Simulation summary

| compound | symmetry | case | method | remark | result |
|---|---|---|---|---|---|
| amorphous SiO2 with 4.1 OH per nm² | - | MoF6 adsorbed on a full inhibitor layer of bis(dimethylamino)dimethylsilane (bound by SiMe2(NMe2)2 + H* → SiC4H12N* + C2H7N; 2.1 per nm²), less one molecule per cell,, 1.45 nm² cell, gas at 10 Pa | transition-state theory on HSE06-D3(BJ)//r²SCAN+rVV10 | not checked against measurements; its electronic state is in doubt; one patch of a glass that a learned potential made; the reference layer relaxed to a lower form; the slab has a lower form; with estimated vibrations | log10 of the equilibrium fractional coverage by the intact molecule at 400 °C, ignoring reactions -9.3 |
| monoclinic indium gallium zinc oxide (InGaZnO4) | P2/m, no. 10 | Au at the Ga position, Ga and Zn ordered in rows, charge +1, spin 1/2, about Cs symmetry, nucleus: In with 6 O at 2.13 to 2.23 Å, 4.85 Å from the atom with the most spin, mean of 2 alike | PBEsol on HSE06 geometries | the sign means little, as η is near 1 | NQCC of ¹¹⁵In 153 MHz |
| HfO2 | - | recoiling Hf atom, monoclinic baddeleyite structure, axes a < b < c, β = 99°, bonded to 7 O, 192-atom cell at 0 K, kicked about 3° off [100], 33° from pointing at a bonded neighbour, on a line that passes 1.1 Å from the O atom 1.7 Å ahead, one trajectory after a recoil of 14.3 eV | r²SCAN molecular dynamics | may be off, as a trajectory didn't conserve energy well | PKA displacement at t = 92.04 fs 1.84 Å; PKA displacement at t = 137.04 fs 2.08 Å; PKA displacement at t = 208.29 fs 2.09 Å; PKA displacement at t = 309.53 fs 1.55 Å; PKA displacement at t = 463.28 fs 1.08 Å; PKA displacement at t = 695.77 fs 1.22 Å |
| bare Ru(0001) surface | - | reaction HfCp(NMe2)3 → C11H22HfN3* + H* (by C-H scission; HfCp(NMe2)3 = (cyclopentadienyl)tris(dimethylamido)hafnium) at a full inhibitor layer of 1,3-dimethylimidazol-2-ylidene (bound by IMe → C5H7N2* + ½ H2; 3.8 per nm²), supercell area 1.57 nm², p_gas = 10 Pa | transition-state theory on r²SCAN+rVV10 | not checked against measurements; from a constrained structure, not a true saddle; with estimated vibrations | Arrhenius activation energy for reaction from the adsorbed state (250 °C) 3.45 eV; lg(A/s⁻¹) for the forward reaction of the adsorbed reactant, T = 250 °C 8.4; log10 of the forward rate constant from the adsorbed state (s⁻¹) at 250 °C -24.9; log10 of the reactive sticking probability at 250 °C -38.3 |